The V_{Si}-B_{C} associate in 4H-carborundum (on the hexagonal site of Si and the quasi-cubic site of C, magnetic moment 1 μB at charge +2 and 0 μB at charge +1, metastable configuration at charge +1) was studied in DD-r2SCAN (remark: it has rearranged away from the named sites; a lower state was found; one charge is never the lowest (negative U); the same atoms are lower as another defect; the carrier moves to other atoms on the way, and a lower barrier may exist; such barriers missed their lab check, and real ones can be far lower), where its non-radiative hole-capture barrier by Marcus theory, starting from charge state +1 equals 0.91 eV. Within r2SCAN+rVV10 + transition-state theory with a kT/h prefactor, an As_2O≡Ga• centre near the interface of Al₂O₃ on cation-terminated In₀.₅Ga₀.₅As(001) (0.5 Å into the In0.5Ga0.5As from interface 2, the lower cation-terminated (001) face of In0.5Ga0.5As against Al2O3, total charge 0, reaction: among the atoms of Ga-H + H′2, a step that breaks In-H and H-H and forms Ga-H, In-O and H-H) (remark: one path at one site in one model; a more direct path may be much lower; not checked against measurements) is found to have a base-10 logarithm of the reverse rate constant (s⁻¹) including zero-point energy at 125 °C of 4.5 and a base-10 logarithm of the reverse rate constant (s⁻¹) including zero-point energy at 400 °C of 8.2. The etch step (*O)4Si + HCl(g) → (*O)3SiCl + *OH (HCl breaking the Si-O back bond) on dehydroxylated α-quartz SiO₂(0001) with siloxane bridges (1.44 nm² surface cell) was studied in r2SCAN+rVV10 (remark: not checked against measurements), where its reactant adsorption energy (negative if bound) equals -0.22 eV and its product energy relative to the separated reactants equals -0.54 eV. zinc blende Al0.67Sc0.33N with Hf on 2.08% of the cation sites and C on 2.08% of the anion sites (stress-free, one quasi-random Al31Sc16HfCN47 cell) was studied in GGA-PBEsol (remark: not checked against measurements), where its unit-cell parameter a equals 4.548 angstrom.